Formula  Symmetry  Case  Functional  Remark  Result
a single C adatom on bare θ-TaN(0001), ending in Ta  -  -  transition-state theory on rev-vdW-DF2  the same calculation in r2SCAN+rVV10 missed its lab check on barriers  jump rate per path along the easiest diffusion direction at 25 °C 1800 s⁻¹; jump rate per path along the easiest diffusion direction at 100 °C 160000 s⁻¹; jump rate per path along the easiest diffusion direction at 250 °C 2.7e+07 s⁻¹; jump rate per path along the easiest diffusion direction at 400 °C 4.5e+08 s⁻¹
aqueous-phase [MoO3Cl]−  -  singlet tetrahedral complex  B3LYP-D4/C-PCM with no outer waters  -  harmonic frequency of the highest-energy normal mode 962 cm⁻¹
bare (110)-oriented molybdenum surface  -  Cl atom (bonded to Si, and to Mo of the surface) of intact adsorbed SiMe3Cl, coverage = 0.89/nm2  r2SCAN ΔSCF on r2SCAN+rVV10 geometries  not checked against measurements; at best metastable, as a reacted form is lower  core-level Cl 2p3/2 binding-energy shift (relative to Cl bonded to Si in gaseous SiMe3Cl, after adding the adsorbate-free surface's work function) -0.59 eV; initial-state part of the Cl 2p3/2 shift (relative to Cl bonded to Si in gaseous SiMe3Cl, after adding the adsorbate-free surface's work function) 1.96 eV; final-state (screening) part of the Cl 2p3/2 shift (relative to Cl bonded to Si in gaseous SiMe3Cl, after adding the adsorbate-free surface's work function) -2.55 eV
wurtzite InN  P63mc  P on N's site, neutral, 1e20 defects/cm³  PBEsol (partly with r2SCAN force constants) + T-matrix and Boltzmann transport  the same calculation in r2SCAN missed its lab check; the host's gap nearly or wholly closes in this functional  in-plane (⊥ c) lattice thermal conductivity at 300 K 63.5 W/m-K; κL ∥ c at 300 K 68.0 W/m-K
gaseous tris(methylcyclopentadienyl)yttrium (Y(MeCp)3)  -  C atom (bonded to 3 H and C; one of 3 alike), isolated, in vacuum  r2SCAN ΔSCF on r2SCAN+rVV10 geometries  its lab check passed, but lacked some of these elements  C 1s photoelectron peak position on a vacuum-referenced binding-energy scale calibrated with one experimental line 290.56 eV; C 1s core-level shift with respect to C bound to 4 H atoms in gaseous CH4 -0.28 eV; initial-state part of BE(C 1s) − BE(1s of C bonded to 4 H in CH4 gas) 0.63 eV; screening term in ΔEB(C 1s) relative to C bound to 4 H in CH4(g) -0.91 eV
bond scission of adsorbed CHCHC(O)CHCC that gives CCHC(O)CHCC* and H* on rhodium (211)  -  -  rev-vdW-DF2  this method missed its lab check  transition-state energy relative to the adsorbed reactant 0.54 eV
Y-substituted AlN in the rocksalt structure (Y cation-site fraction 16.7%)  -  stress-free, Al40Y8N48 SQS supercell, one configuration  GGA-PBEsol  the same calculation in r2SCAN+rVV10 missed its lab check  energy relative to the wurtzite-type (B4) structure 181.6 meV per formula unit
InGaZnO4  P2/m  W on In's site next to a vacancy of Ga, with its cations ordered, in its lowest form at each charge  HSE06  the supercell may bias an open shell's anisotropy; it may have changed its form; not checked against measurements  E_f(strained) − E_f(unstrained) for q = +2 at EF = E_VBM, hydrostatic ΔV/V0 = +1.5% -154 meV
amorphous HfO2/monolayer MoS2 stack  -  O atom (bonded to 1 H at 1.01 Å and 3 Hf at 2.23 to 2.28 Å; bonded to the added H; 3.7 Å into the amorphous HfO2 from the interface) at interstitial H (charge +1; 3.7 Å into the amorphous HfO2 from the interface) in a stack  PBEsol ΔSCF on HSE06+D3(BJ) geometries  atoms' shifts narrowly missed their lab check; one small model of the interface  O 1s binding energy shift with respect to the same atom without the defect 1.61 eV; initial-state component of the O 1s CLS vs. the same atom in the defect-free cell 1.10 eV; O 1s ΔBE, final-state part (with defect minus without, same atom) 0.51 eV
fluorinated (-111) facet of m-HfO2 carrying 18.3 F per nm²  -  recoil ejection of O from the surface, kick 25° from the outward normal at a random open azimuth to the O atom, which has 3 O-Hf bonds to the surface and lies 1.84 Å below the highest atom, 1.31 nm² cell at 0 K  r²SCAN  -  mean length of its O-Hf bonds to the surface (before the kick) 2.04 Å; net Bader charge of the kicked oxygen atom prior to recoil -1.24 e; average Bader charge on the bonded Hf neighbours prior to recoil 2.72 e
gas-phase reaction Ta(NEt2)5 → TaH(NEt2)4 + EtN=CHMe  -  -  ωB97M(2)//PBE0-D3(BJ)  not checked against measurements  reaction enthalpy ΔHr at T = 298 K 122.7 kJ mol⁻¹
Si  Fd-3m, No. 227  under hydrostatic tension  r²SCAN  -  triaxial modulus 3B (three times the bulk modulus) 293 GPa